DFT results

According to revPBE, rock-salt thallium monoiodide (001) (10.7 Å thick layer) has an ionization energy of 5.4 eV. Experiment gives TlI (Cmcm) an ionisation energy of 5.6 eV (photoelectric emission).

According to PET-OMat-S (machine-learned potential), Pd4Pt2Ge3 (Amm2) has a shear modulus (VRH average) of 35.48 GPa, a VRH-averaged elastic modulus E of 99.09 GPa, an ω$_{max}$(Γ) of the simulation cell of 231.8 cm^-1, an enthalpy of mixing ΔH$_{mix}$ from the P-62m end members Pt$_{2}$Ge and Pd$_{2}$Ge of -33.93 meV per atom, a Poisson's ratio from the Hill-averaged bulk and shear moduli of 0.397 and a polycrystalline P-wave velocity of 4.125 km/s.

At the PET-OMat-S (machine-learned potential) level, orthorhombic Fe$_{2}$Ni$_{3}$ (Immm) (remark: without LO-TO splitting) shows an ω$_{max}$(Γ) of 270 cm^-1.

According to r2SCAN+D3(BJ), NbWMo2S8 (Pmm2) has a cell length a of 3.214 Å, a b-axis length of 12.19 Å and a c lattice constant of 5.571 Å.

According to PBE, the (001) surface of perovskite BaZrS3 (Pnma) (10.4 Å film) has a calculated band gap E$_{g}$ of 0.9 eV. Experiment gives bulk BaZrS3 (perovskite, Pnma) a band gap of 1.73 eV (direct, UV-Vis and photoluminescence).

At the PBE level, rhombohedral Hf$_{2}$NP (11-20) (R-3m) (3.4 Å thick layer) shows an avg. NN distance r$_{NN}$ of 2.174 Å, a separation of the film's two opposite outermost atomic planes of 2.747 Å and a minimum nearest-neighbour distance of 2.055 Å.

According to SevenNet-l3i5 (machine-learned potential), tetragonal As$_{2}$CuMnSr (I-4m2) (remark: doubtful: it relaxed to a cell whose proportions differ from the given one's by over 8%) has an enthalpy of formation of -0.6 eV/atom.

According to RPBE, Ta4Nb2N3 (Cm) (remark: doubtful: it includes the strain energy of another functional's geometry) has an enthalpy of formation of -0.8 eV/atom.

At the PBE+D3(BJ) level, the (11-20) surface of Mg3ZnSe4 (R-3m) (9.6 Å film) shows an electron affinity of 3.9 eV.

According to PBEsol, monoclinic B$_{4}$N$_{3}$P (Cm) has an electronic density of states near the Fermi level (within about 0.4 eV) of 0.157 states/eV per atom.

According to PBE0, monoclinic Al$_{2}$AsIn$_{2}$PSb$_{2}$ (Pm) (remark: doubtful: it includes the strain energy of another functional's geometry) has an enthalpy of mixing ΔH$_{mix}$ from the R3m end members InAlAsSb and InAlPSb of 1.579 meV per atom.

At the PBEsol level, ilmenite-type magnesium metagermanate shows a cell length a of 4.962 Å and a c lattice constant of 13.76 Å. In experiments on it, a = 4.936, c = 13.76 Å (ilmenite, high-pressure form).